DFT results

Sr4MgFe3O12 in No. 229 / DFT-r2SCAN / volume: 11.3 Å³/atom
PbxBa1−xS (x = 0.255) in No. 225, random substitutional alloy / r²SCAN+rVV10 / volume: 31.1 Å³/atom
MgRu2O6 in No. 136 / DFT-r2SCAN / volume: 10.6 Å³/atom
dicalcium hexaborate in No. 14 / DFT-r2SCAN / volume: 9.7 Å³/atom
VxMg1−xB2 (x = 0.5) in No. 191, random substitutional alloy / DFT-r2SCAN / volume: 8.5 Å³/atom
NbPd9Cu2 in P4/mmm / DFT-r2SCAN / volume: 14.6 Å³/atom
CdxPb1−xTe (x = 0.758) in No. 8, random substitutional alloy / r²SCAN+rVV10 (remark: The cell didn't keep the structure that is given, since its atoms moved up to 1.9 Å from their sites and it was strained by 10%, so its values are those of a distorted form) / volume: 34.5 Å³/atom
CrxV1−xB (x = 0.25) in No. 63, random substitutional alloy / DFT-r2SCAN / volume: 8.8 Å³/atom